First-principles data

| Formula | Space group | System | Method | Result |
|---|---|---|---|---|
| ScAsS3 | Pnma | (001) surface, ending in S over As | r2SCAN+rVV10 | change in distance of the outermost S atoms from the slab midplane on relaxation 0.07 Å |
| zinc indium chromium sulfide ZnInCrS4 | Imma | (121)-oriented surface, a half-occupied layer of S termination above a half-occupied layer of Cr, a half-occupied layer of S and S | r2SCAN | change in distance of the outermost S atoms from the slab midplane on relaxation -0.15 Å |
| gold vanadium sulfide AuV2S4 | Imm2 | (010)-oriented surface, a half-occupied layer of Au termination above 2 S | r2SCAN | change in distance of the outermost Au atoms from the slab midplane on relaxation -0.04 Å |
| Y5Mg13Cu5 intermetallic | Cmcm | (010)-oriented surface, 2 Mg termination above 2 Mg and 2 Mg | r2SCAN | change in distance of the outermost Mg atoms from the slab midplane on relaxation -0.16 Å |
| barium rhodium oxide Ba4RhO6 | R-3c | (02-21)-oriented surface, a half-occupied layer of Ba2Rh termination above O | r2SCAN | change in distance of the outermost Rh atoms from the slab midplane on relaxation -0.49 Å |
| CrB-type NiB | - | (110)-oriented surface, Ni termination above B | r2SCAN | change in distance of the outermost Ni atoms from the slab midplane on relaxation -0.33 Å |
| Zr4Co2In4Sn intermetallic | P2/m | (10-1)-oriented surface, In termination above In | r2SCAN | change in distance of the outermost In atoms from the slab midplane on relaxation -0.03 Å |
| In3PS3 | Pmn21 | (010)-oriented surface, InS termination above S, InS and InP | r2SCAN+rVV10 | change in distance of the outermost In atoms from the slab midplane on relaxation -0.20 Å; change in distance of the outermost S atoms from the slab midplane on relaxation 0.71 Å |
| neodymium cadmium germanide Nd2CdGe2 | P4/mbm | (100)-oriented surface, a half-occupied layer of Cd termination above Ge | r2SCAN | change in distance of the outermost Cd atoms from the slab midplane on relaxation -0.16 Å |
| ZrRh intermetallic | Cmcm | (021)-oriented surface, ZrRh termination above Zr | r2SCAN | change in distance of the outermost Zr atoms from the slab midplane on relaxation -0.31 Å; change in distance of the outermost Rh atoms from the slab midplane on relaxation -0.18 Å |
| KCu2(SO4)2(OH)2 | C2/m | (001)-oriented surface, a half-occupied layer of KO2 termination above S | r2SCAN | change in distance of the outermost K atoms from the slab midplane on relaxation -0.04 Å; change in distance of the outermost O atoms from the slab midplane on relaxation -0.06 Å |
| PdSi3P4 | I-42m | (101)-oriented surface, a half-occupied layer of Pd termination above P | r2SCAN | change in distance of the outermost Pd atoms from the slab midplane on relaxation -1.35 Å |
| K2NiF4-type Sr2SnO4 | I4/mmm | (110)-oriented surface, a half-occupied layer of O termination above Sr2SnO2 | r2SCAN | change in distance of the outermost O atoms from the slab midplane on relaxation -0.36 Å |
| La2MgPd2 intermetallic | P4/mbm | (201)-oriented surface, Pd termination above La | r2SCAN | change in distance of the outermost Pd atoms from the slab midplane on relaxation -0.34 Å |
| V2W2Mo3 intermetallic | C2/m | (010)-oriented surface, V2W2Mo3 termination above V2W2Mo3 | r2SCAN | change in distance of the outermost Mo atoms from the slab midplane on relaxation -0.06 Å; change in distance of the outermost V atoms from the slab midplane on relaxation -0.11 Å; change in distance of the outermost W atoms from the slab midplane on relaxation -0.06 Å |
| NiGa2O4 | P4122 | (100) surface, ending in half a plane of O over half a plane of Ga2O2 and NiGa3O4 | r2SCAN+U | change in distance of the outermost O atoms from the slab midplane on relaxation 0.00 Å |
| calcium copper oxide Ca5Cu6O12 | P2/c | (001)-oriented surface, a half-occupied layer of Cu termination above O and Ca | r2SCAN | change in distance of the outermost Cu atoms from the slab midplane on relaxation -0.51 Å |
| BiPtTe | P213 | (100) surface, ending in BiTe over 2 Pt | r2SCAN+rVV10 | change in distance of the outermost Te atoms from the slab midplane on relaxation -0.01 Å; change in distance of the outermost Bi atoms from the slab midplane on relaxation 0.01 Å |
| Mg2Au3Zn intermetallic | P4/mmm | (110)-oriented surface, Mg2Au3Zn termination above Mg2Au3Zn | r2SCAN | change in distance of the outermost Au atoms from the slab midplane on relaxation -0.09 Å; change in distance of the outermost Mg atoms from the slab midplane on relaxation 0.07 Å; change in distance of the outermost Zn atoms from the slab midplane on relaxation 0.06 Å |
| MnOF2 | P21/c | (11-1)-oriented surface, F termination above F and MnF | r2SCAN | change in distance of the outermost F atoms from the slab midplane on relaxation -0.03 Å |
| Ca4GeN4 | P21/c | (10-1) surface, ending in Ge over N | r2SCAN | change in distance of the outermost Ge atoms from the slab midplane on relaxation -0.36 Å |
| NiIrO4 | Cmmm | (010) surface, ending in O over NiIrO2 | r2SCAN | change in distance of the outermost O atoms from the slab midplane on relaxation 0.02 Å |
| Sc2GeO5 | C2/c | (110)-oriented surface, O termination above 2 O | r2SCAN | change in distance of the outermost O atoms from the slab midplane on relaxation -0.22 Å |
| 9R Cu | - | (01-12)-oriented surface, a half-occupied layer of Cu termination above Cu and Cu | r2SCAN | change in distance of the outermost Cu atoms from the slab midplane on relaxation -0.14 Å |